Calculated properties

Within rev-vdW-DF2, the reaction CH2C(O)CCHC* + O* → CHC(O)CCHC* + OH* on Ir(100) (remark: not checked against measurements) is found to have a ΔE_rxn (species adsorbed separately) of -0.41 eV. The etch step (*Ge)2(*GeH)GeCl + Cl(g) → (*Ge)2GeCl2 + *GeH• (Cl• breaking the Ge-Ge dimer bond) on Ge(100)-(2×1), with one H on each dimer atom (1.28 nm² cell) was studied in RPBE//r2SCAN+rVV10 (remark: not checked against measurements; without the halogen atom's spin-orbit coupling), where its energy change from the separated reactants to the product equals -1.28 eV. Within HSE06-D3(BJ)//r2SCAN+rVV10, the reaction O-AlMe(OiPr)* + NH2 → O-AlMe(OCMe2)* + NH3 (hydrogen abstraction by a radical; following O-H* + AlMe2(OiPr) → O-AlMe(OiPr)* + CH4; the grafted Al is bonded to one O and one OH of the surface) on SiO2(101) (α-cristobalite, 4.9 single silanols/nm²) (1.63 nm² cell) (remark: not checked against measurements) is found to have an overall reaction energy at the most favourable site found (isolated reactants → isolated products) of -0.71 eV. The etch step (*P)2(*PH)GaCl → the surface without it + GaCl(g) (GaCl leaving; once the site has reacted with 1 HCl) on bare (110) facet of GaP (1.25 nm² cell) was studied in RPBE//r2SCAN+rVV10 (remark: not checked against measurements; it's only for a move to another site), where its surface reaction energy before product desorption equals 1.37 eV. Within HSE06-D3(BJ)//r2SCAN+rVV10, the reaction Al(CH3)2* → AlCH3* + CH3* (decomposition of an adsorbed fragment; the group's CH3 moves to a surface Ga atom that is bonded to its site, and its Al atom bonds to a surface As atom that is two bonds from its site) at two bonded surface atoms (Ga-CH3 and As-Al(CH3)2) on otherwise uncovered (110) surface of GaAs (1.35 nm² cell) (remark: not checked against measurements; the initial surface has a lower form; the surface rearranged as it relaxed) is found to have an energy change of the reaction of 0.20 eV and an E_rxn to the product, at the best site located of 0.15 eV. Within RPBE//r2SCAN+rVV10, the reaction C2H2(g) → C2H2* (addition to dangling bonds; one C atom bonds to each site) at two top atoms that face each other across a trough (bare Si and bare Si) on otherwise H-covered Si(110) (1.25 nm² cell) (remark: not checked against measurements) is found to have an energy change on going from the separated reactants to the product of -2.28 eV. Within RPBE//rev-vdW-DF2, the dissociation of SiClN(C(CH3)(NCH3))(CH3)* into SiN(C(CH3)(NCH3))(CH3)* and Cl* on Co/Si-terminated CoSi2(110) (remark: not checked against measurements) is found to have a ΔE_rxn (species adsorbed separately) of -0.72 eV. Within HSE06-D3(BJ)//r2SCAN+rVV10 with a ωB97M-V cluster correction, the etch step (*N)2(*NH)Sn(NH2) + HCl(g) → (*N)2(*NH)SnCl + NH3(g) (HCl replacing NH2; Sn in place of the reacting Si atom) on β-Si3N4(0001) with 6.0 NH2 and 6.0 NH per nm² (1.50 nm² cell) (remark: not checked against measurements) is found to have a ΔE (separated reactants → separated products) of -1.00 eV, a reaction energy before product desorption (relative to isolated reactants) of -1.06 eV and an energy required to desorb the volatile reaction product of 0.07 eV. Within RPBE//rev-vdW-DF2, AlH(CH3)2* → AlH(CH3)* + CH3* on the (110) face of IrAl, Al/Ir-terminated, with 7.8 Cl nm⁻² preadsorbed (1.02 nm² cell) (remark: this method puts whole depositions too far uphill; an adsorbed state may be short-lived; it may split as it lands; the layer rearranges into a higher form than its reference, and a lower one may exist) is found to have a ΔE_rxn (species adsorbed separately) of -0.08 eV. The reaction C=C + NH3 → C(NH2)-CH of one molecule with one C=C bond in a-C:H network whose H atomic fraction is 36% (represented by C96H54) (at one 1.35 Å bond picked for a low transition state and for a low product, with the attacked C bonded to 1 H and 2 C, and the double bond's other C to 1 H and 2 C at angles of 118° and 126° to the bond) was studied in rev-vdW-DF2 on r2SCAN+rVV10 geometries (remark: the same calculation in r2SCAN+rVV10 missed its lab check on reaction energies; the glass is a bond-switching model), where its product-state energy with the free molecule plus empty glass as the zero of energy (negative = more stable) equals -0.93 eV. Within r2SCAN+rVV10//rev-vdW-DF2, the reaction Al(iPr-amd)(C2H5)2* → Al(C2H5)2* + iPr-amd* on Al/Cu-terminated η2-CuAl(001) (axes b < c < a) (iPr-amd: N,N'-diisopropylacetamidinate) (remark: this method puts whole depositions too far uphill) is found to have a ΔE_rxn (species adsorbed separately) of -0.67 eV. Within optB88-vdW//rev-vdW-DF2, SiH4(a) → SiH3(a) + H(a) on the Rh(211) surface with a preadsorbed chlorine density of 5.6 atoms/nm² (1.07 nm² cell) (remark: not checked against measurements; an adsorbed state may be short-lived; only a state on top of the layer, and a chemisorbed one may have been missed; it may split as it lands) is found to have a ΔE_rxn (species adsorbed separately) of -1.85 eV. the reaction Al(acac)I2* → AlI2* + acac* on Al-terminated NiAl(100) (acac: acetylacetonate) was studied in optB88-vdW//rev-vdW-DF2 (remark: this method puts whole depositions too far uphill; an adsorbate has partly split), where its ΔE_rxn (species adsorbed separately) equals 0.10 eV. Within r2SCAN+rVV10, the reaction Ti-O + HF → Ti-F + H-O of one molecule with one Ti-O bond in vitreous SrTiO3 (at one 1.84 Å bond picked for a low product, with the attacked Ti bonded to 5 O, and the leaving O to 1 Ti and 4 Sr at angles of 89°, 95°, 105° and 159° to the bond) (remark: this method missed its lab check on reaction energies; a learned potential made the glass; other bonds change too; the search is unsure in glasses with a metal; the molecule falls apart with no barrier; the attacked bond doesn't fully break) is found to have a product-state energy with the free molecule plus empty glass as the zero of energy (negative = more stable) of -2.25 eV. the step Si3H8* → SiH3SiH2* + SiH3* on the (111) surface of NiSi, Ni/Si-terminated, precovered with 0.6 iPr-dad per nm² (1.54 nm² cell, iPr-dad: 1,4-diisopropyl-1,4-diazabutadiene) was studied in r2SCAN+rVV10//rev-vdW-DF2 (remark: not checked against measurements; an adsorbed state may be short-lived), where its ΔE_rxn (species adsorbed separately) equals -1.67 eV. *NiHCl → *NiCl + *H on Ni2Al3(10-11) (Al-terminated) was studied in rev-vdW-DF2 (remark: this method puts whole depositions too far uphill), where its ΔE_rxn (species adsorbed separately) equals -0.03 eV.